Calculated properties

Crystal & Space group & Case & Method & Remark & Result \\
\hline
amorphous In-Zn oxide (In:Zn = 1:1) & - & - & DFT-r2SCAN & a learned potential made the glass & share of In atoms with coordination number 4 3 %; share of In atoms with coordination number 5 45 %; share of In atoms with coordination number 6 52 %; share of In atoms with coordination number 7 0 % \\
glassy InGaZnO₄ & - & Ga atom (bonded to 4 O; 2.70 Å from the defect) at an O vacancy (charge +2; the missing O was bonded to 1 In, 1 Ga and 1 Zn; nearest metals Zn at 2.3 Å, In at 2.6 Å, Ga at 2.7 Å, Zn at 3.2 Å and In at 3.4 Å) & DFT-r2SCAN & not checked against measurements; a learned potential made the glass; without the cell's charged background, about 0.2 eV higher per unit of positive charge; with the core hole its sign may differ & initial-state Ga 1s binding-energy shift (relative to its element's mean in the defect-free film) -0.38 eV; initial-state Ga 1s binding-energy shift (relative to the same atom without the defect) 0.06 eV \\
nitrogen substituting for oxygen in amorphous indium zinc oxide with In:Zn = 1:2 & - & O site originally coordinated by Zn (1.96 Å) and three In (2.22, 2.23, 2.26 Å), E_F at the CBM, referenced to ½N₂ and ½O₂ & HISS & a learned potential made the glass; not checked against measurements, and a related check on crystals missed; a single hole may be bound too weakly; one site in one model & formation energy (charge 0) 4.96 eV \\
amorphous Al2O3 & - & one He atom, at one cell's lowest site, centred 2.5 Å from the nearest atom of the undisturbed glass, closest contact He to O 2.53 Å, at rest & r²SCAN+rVV10 & a learned potential made the glass & harmonic wavenumber of the guest with the glass held still (highest mode) 340 cm-1; harmonic wavenumber of the guest with the glass held still (2nd highest mode) 270 cm-1; harmonic wavenumber of the guest with the glass held still (3rd highest mode) 220 cm-1 \\
monoclinic HfO₂ & - & complex of a Si-on-Hf substitution and an O monovacancy (Si_Hf–V_O), charge -1, spin 1/2, on the O site with 3 Hf at a mean 2.08 Å, about C1 symmetry, nucleus: O with 3 Hf at 2.06 to 2.11 Å, 2.83 Å from the atom with the most spin & DFT-HSE06 & - & isotropic ¹⁷O hyperfine coupling a -37.0 MHz; axial ¹⁷O hyperfine coupling b (A∥ = a + 2b) -3.94 MHz; quadrupole coupling eQVzz/h of ¹⁷O 1.15 MHz; field-gradient asymmetry η 0.36; net spin on the atom (in its Voronoi cell) 0.044 electrons; net s spin on the atom (in its PAW sphere) 0.004 electrons \\
hexafluoroacetylacetone (enol) adsorbed on bare anatase TiO2(101) & - & coverage 0.86 per nm², intact & r²SCAN+rVV10 & at best metastable, as a reacted form is lower in r2SCAN+rVV10 & net Bader charge on the adsorbate -0.12 e; vacuum level shift on adsorption 0.07 eV \\
reaction 3 Mo(PF3)6(g) + 2 SiH2I2(g) → Mo3Si(s) + SiI4(g) + 18 PF3(g) + 2 H2(g) & - & - & RPBE//rev-vdW-DF2 & this method missed its lab check, putting depositions too far uphill & electronic reaction energy 4.42 eV; reaction free energy with each gas at 1 bar (200 °C) -9.11 eV; reaction free energy with each gas at 1 bar (300 °C) -11.64 eV; reaction free energy with each gas at 1 bar (400 °C) -14.13 eV \\
amorphous indium gallium zinc oxide with an atomic ratio of In:Ga:Zn = 1:1:2 & - & O atom (bonded to 1 In, 1 Ga and 2 Zn; 3.59 Å from the defect) at an O vacancy holding one H (charge -1; as H on metal; the missing O was bonded to 1 In and 2 Zn; nearest metals Zn at 1.9 Å, Zn at 2.3 Å, Zn at 2.9 Å, In at 2.9 Å and Zn at 3.3 Å) & DFT-r2SCAN & such values missed their lab check; a learned potential made the glass; it may ionize in a larger cell; metals trap two of the electrons, and in HSE06 such forms are almost never as stable as charge +1; includes a lasting rearrangement of the glass & quadrupole coupling C_Q of ¹⁷O -2.90 MHz; field-gradient asymmetry η 0.52 \\
hydrolytic cleavage of the Si-O bond in aqueous Si(CH₃)₂F-OSiH₃ (a cluster representing a low-k OSG dielectric) & - & +3 explicit H2O, pure H2O, associative & PBE0-D3(BJ)/SMD//B3LYP-D4 & this method missed its lab check; the change with temperature is unreliable; a lower path may exist & log10 of the Eyring rate per bond in s⁻¹ (80 °C, in pure water) -3.9; log10 of the Eyring rate per bond in s⁻¹ (160 °C, in pure water) -2.5 \\
bilayer of α-In2Se3-type Ga2Se3 (fourfold side down) sliding from AbBcA BaAcB to AbBcA CbBaC stacking & - & registry given bottom first, anions in caps & DFT (LDA) & not checked against measurements; rough, as the gap is nearly or fully closed; a change to the β form may be easier than sliding & sliding barrier (out of AbBcA BaAcB stacking) 17.44 meV per unit cell; sliding barrier per area (out of AbBcA BaAcB stacking) 1.443 meV/Å²; sliding barrier (out of AbBcA CbBaC stacking) 16.10 meV per unit cell \\
fluorite AuAl2(110) with one adsorbed Cl atom per cell & - & 153 Å² surface cell & LAK + Boltzmann transport & the same calculation in r2SCAN missed its lab check on pure metals; the bare face reconstructs in this cell & diffuseness 1 - p of electron scattering (share of drift momentum lost, 0 if specular) 0.380; added resistivity times thickness per surface of a thick film (averaged over current directions) 6.75 μΩ cm nm; added resistivity times thickness per surface of a thick film (current along [1-10]) 5.06 μΩ cm nm; added resistivity times thickness per surface of a thick film (current along [001]) 8.45 μΩ cm nm; diffuse-scattering cross-section per defect 15.2 Å²; rise in resistivity times thickness over the clean surface's, scaled to one defect per nm² 2.70 μΩ cm nm \\
gas-phase dissociative ionization e⁻ + AlF3(PMe3) → AlF3⁺ + PMe3 + 2 e⁻ & - & - & r²SCAN-D4//ωB97X-D3(BJ) & not checked against measurements & thermochemical threshold energy at 0 K 15.36 eV \\
(La, Ga) co-substituted perovskite CaTiO₃ (1 La on Ca sites and 1 Ga on Ti sites per 8 formula units) & - & one SQS realization, zero-stress geometry, s.g. P1, a ≤ b ≤ c in pseudocubic notation & DFT-PBEsol & the same calculation in r2SCAN+rVV10 missed its lab check; the cell is polar, so this may be a frozen ferroelectric's response & soft-mode frequency along a 85 cm-1; soft-mode frequency along b 79 cm-1; soft-mode frequency along c 89 cm-1; soft-mode share of the ionic permittivity along a 0.14; soft-mode share of the ionic permittivity along b 0.35; soft-mode share of the ionic permittivity along c 0.19 \\
Si(111), with one H on each top Si atom & - & etch step (*Si)GeH2Cl + HF(g) → *SiH + GeH2ClF(g) (HF breaking the last Ge-Si back bond), 1.15 nm² cell & transition-state theory on HSE06-D3(BJ)//r²SCAN+rVV10 with a CCSD(T) cluster correction & r2SCAN+rVV10 missed its lab check on barriers & log10 of the rate of crossing the barrier in s⁻¹ (from the gas at 1 Torr, per free site, 25 °C) -32.4; log10 of the rate of crossing the barrier in s⁻¹ (from the gas at 1 Torr, per free site, 250 °C) -17.3; log10 of the rate of crossing the barrier in s⁻¹ (from the gas at 1 Torr, per free site, 600 °C) -9.1; log10 of the rate constant of crossing the barrier in s⁻¹ (from the adsorbed state, 25 °C) -26.7; log10 of the rate constant of crossing the barrier in s⁻¹ (from the adsorbed state, 250 °C) -10.1 \\
gas-phase reaction IrF5 + H2 → IrHF4 + HF & - & - & CCSD(T)//PBE0-D3(BJ) & not checked against measurements; oxidative addition wasn't searched & activation enthalpy at 298 K (one step, from separated reactants) 3.5 kJ/mol \\
pair of neutral Ar and Cd atoms in vacuum & - & b = 0 trajectory on the lowest electronic state found, as a function of relative translational energy & scalar-relativistic MP2 & not checked against measurements & distance of closest approach (at 1 eV) 2.434 Å; distance of closest approach (at 3 eV) 2.070 Å; distance of closest approach (at 10 eV) 1.700 Å; distance of closest approach (at 30 eV) 1.392 Å; distance of closest approach (at 100 eV) 1.069 Å; distance of closest approach (at 300 eV) 0.817 Å \\
gas-phase dissociative electron attachment e⁻ + SiH3(CH2Ph) → SiH3⁻ + CH2Ph & - & - & r²SCAN-D4//ωB97X-D3(BJ) & not checked against measurements & thermochemical threshold energy at 0 K 1.57 eV \\
quartz (O₂Si) & #154 & complex of a B-on-Si substitution and a C-on-O substitution (B_Si–C_O), ground-state structure at each charge state q & DFT-r2SCAN & not checked against measurements & relaxation volume (charge -1, Fermi level at the valence band top) -1.4 Å³; relaxation volume (charge -1, Fermi level at the conduction band bottom) -16.3 Å³ \\
gaseous WF3(NH2) & - & name: amidotrifluorotungsten & ωB97M-V//ωB97X-D3(BJ) & - & change in the cation's energy on relaxing from the neutral's geometry -1.22 eV; change in the anion's energy on relaxing from the neutral's geometry -0.36 eV \\
antipolar orthorhombic ZrO₂ (space group Pbca) with substitutional calcium at 3.12% of cation sites, charge-compensating vacancies at 1.56% of O sites and uncompensated vacancies at another 1.56% of O sites & - & fully relaxed, single Zr₃₁CaO₆₂ SQS & r²SCAN+rVV10 & - & volume per cation site 33.74 Å³ \\
bare TiN(100) & - & reaction [C5H4N]* + Ru(dmbd)(CO)3 → [C5H4N]Ru(dmbd)(CO)2* + CO (Ru(dmbd)(CO)3 = tricarbonyl(2,3-dimethylbutadiene)ruthenium) at a full inhibitor layer of pyridine (bound by pyridine → C5H4N* + ½ H2; 4.5 per nm²), 1.78 nm² cell & r²SCAN+rVV10 & not checked against measurements; a structure isn't fully relaxed; from a constrained structure, not a true saddle; its electronic state is in doubt & activation barrier (from the adsorbed state) 6.14 eV \\
wurtzite AlN & P63mc & interstitial H next to interstitial N, charge -2 & DFT-r2SCAN & - & Bader charge of N (one atom 1.2 Å from the defect's centre) -1.61 e; Bader charge of Al (one atom 1.3 Å from the defect's centre) 2.40 e; Bader charge of N (one atom 1.6 Å from the defect's centre) -1.61 e; Bader charge of Al (one atom 2.0 Å from the defect's centre) 2.40 e; Bader charge of Al (mean over 2 atoms 2.5 Å from the defect's centre) 2.42 e; Bader charge of N (mean over 2 atoms 2.5 Å from the defect's centre) -2.39 e \\
amorphous InGaZnO₄ with one added Cu atom & - & charge state q = +2, arithmetic mean over cells & DFT-r2SCAN & not checked against measurements; a learned potential made the glass; a saddle is unconfirmed & barrier to migrate 10 Å from its lowest site 2.19 eV \\
nitrogen in place of oxygen plus added hydrogen close to where amorphous Al₂O₃ meets the (001) surface of bixbyite-phase In₂O₃ & - & 2.5 Å away from interface 1, within the bixbyite In₂O₃ & DFT-r2SCAN & one site in one model; the passivant doesn't stay bonded at the defect; its depth differs with its charge; not checked against measurements & binding energy (positive if bound) relative to a free H atom (charge +1 before and after) 4.34 eV \\
wurtzite Al0.75Sc0.25N with Y on 8.33% of the cation sites & - & (0001) film at +2% biaxial strain, one quasi-random Al32Sc12Y4N48 cell & DFT-PBEsol & not checked against measurements & longitudinal sound speed along c at open circuit 8.12 km/s \\
gaseous IrF3⁻ & - & quartet, anion of: iridium trifluoride & ωB97X-D3(BJ) & a ground state's spin is unsure & Hirshfeld charge on the Ir atom 0.08 e; least positive Hirshfeld charge on one F atom -0.44 e; most positive Hirshfeld charge on one F atom -0.32 e; Hirshfeld spin population on the Ir atom 2.45; lowest Hirshfeld spin population on one F atom 0.17; highest Hirshfeld spin population on one F atom 0.21 \\
CH₃F* on γ-TiAl(110) with Al termination & - & - & rev-vdW-DF2 & this method missed its lab check & adsorption energy (negative if bound) -0.27 eV; formation energy (against CH4(g), HF(g) and H2(g)) 0.84 eV \\
silicon at the coincidence-lattice interface of molybdenum (110) with the titanium-terminated (111) face of TiN & - & A = 0.98 nm² per solute, coincidence lattice of 14:13 surface meshes, azimuthal rotation 0.8°, TiN strained by 0.2% and -2.7% & DFT-r2SCAN & this method missed its lab check; an idealized interface, with no sites tried inside the TiN & Rice-Wang change in the work of separation per solute atom (negative if embrittling) (solute on the TiN fracture surface) 0.56 eV; change in the work of separation per area (solute on the TiN fracture surface) 0.09 J/m² \\
reaction Al(MeCp)Cl* → AlCl* + (MeCp)* on Al/Sc-terminated Al3Sc(111) & - & - & rev-vdW-DF2 & this method missed its lab check; the saddle is mainly another motion than the bond's breaking & activation barrier from the adsorbed reactant 0.27 eV \\
Sn-doped polar orthorhombic (Pca2_1) ZrO₂ with Sn on 3.12% of the cation sites and uncompensated vacancies on 3.12% of the O sites & - & zero stress, one Zr₃₁SnO₆₂ SQS supercell, coherent switching path through the t-phase & r²SCAN+rVV10 & not checked against measurements; the reversed state isn't stable & barrier to reach the tetragonal phase 25.7 meV per formula unit \\
bare (001) face of TiSi₂ in the C54 structure (Strukturbericht notation) & - & reaction MoCl5 → MoCl5* (between the inhibitors) at a full inhibitor layer of butylphosphonic acid (bound by BuPO3H2 → PC4H10O3* + H*; 3.8 per nm²), slab cell with a surface area of 1.57 nm² & r²SCAN+rVV10 & not checked against measurements; the adsorbed precursor is ionized, so this holds only at about one per cell; the slab has a lower form; the top may be a constrained point on the way into the layer & activation barrier (from the adsorbed state) 0.50 eV \\
4H-SiC & P63mc & Ti on Si's site, in its lowest form at each charge & DFT-r2SCAN & not checked against measurements & relaxation volume (charge 0) 5.2 Å³; slope of the formation energy with tensile biaxial strain in the (001) plane (charge 0) -167 meV/%; slope of the formation energy with tensile strain under uniaxial stress along [100] (charge 0) -67 meV/% \\